Computed values

Crystal, System, Theory, Remark, Result
substitutional Mn on Al sites at the θ-CuAl2 (101)[010] symmetric tilt boundary, solute coverage 1.08 atoms/nm², r2SCAN, a lower structure of the clean boundary exists, "minimum Mn–Cu separation 2.66 Å; minimum Mn–Al separation 2.82 Å; grain boundary expansion relative to the clean boundary, measured along the boundary normal -0.01 Å; magnetic moment of the Mn solute 3.89 μ_B"
Mn solute at the Σ13(431)[-111] symmetric tilt grain boundary of fcc Cu, "taking the place of copper atoms, 1.02 solute atoms per square nanometre", r2SCAN, -, "minimum Mn–Cu separation 2.55 Å; Bader-analysis charge state of the manganese solute (negative = electrons gained) 0.79 e; grain boundary expansion relative to the clean boundary, measured along the boundary normal 0.02 Å; magnetic moment of the Mn solute 4.15 μ_B"